{"formula": "GaAsSb (56.25% Sb)/ZnCdSe (62.5% Zn) heterostructure (substrate: InP(110))", "xc": "HSE06 + spin-orbit coupling", "remark": "this method failed a lab check: barrier for electrons", "conduction-band offset (Zn0.625Cd0.375Se minus GaAs0.4375Sb0.5625) [eV]": -0.294}